DFT results

r2SCAN predicts that one added water molecule (whole or as two hydroxyls) in amorphous In-Zn oxide (In:Zn = 5:1) (charge 0, as two hydroxyls, with O bonded to In at 2.25 Å, In at 2.33 Å, In at 2.36 Å, and O bonded to In at 2.18 Å, In at 2.28 Å, In at 2.35 Å) (remark: a learned potential made the glass) has a highest defect-mode frequency in the harmonic, fixed-host approximation of 3683 cm^-1 and an average net Bader charge on that O of -1.29 e.

r2SCAN predicts that interstitial F in amorphous In-Ga oxide (In:Ga = 1:5) (charge -1, as a fluoride ion, with F bonded to Ga at 1.95 Å, In at 2.16 Å) (remark: a learned potential made the glass) has a highest defect-mode frequency in the harmonic, fixed-host approximation of 373 cm^-1 and a Bader effective charge of that F of -0.78 e.

r2SCAN predicts that amorphous indium zinc oxide (1:5 In:Zn) with one O replaced by Cl (charge +1, as a chloride ion, with Cl bonded to Zn at 2.36 Å, Zn at 2.39 Å, In at 2.57 Å, In at 2.89 Å) (remark: a learned potential made the glass) has a highest defect-mode frequency in the harmonic, fixed-host approximation of 243 cm^-1 and a Bader effective charge of that Cl of -0.64 e.

r2SCAN predicts that F_i in low-density a-InGaZnO₄ (ρ = 4.75 g/cm³) (charge -1, as a fluoride ion, with F bonded to In at 2.17 Å, In at 2.25 Å) (remark: a learned potential made the glass) has a highest defect-mode frequency in the harmonic, fixed-host approximation of 333 cm^-1 and a Bader effective charge of that F of -0.80 e.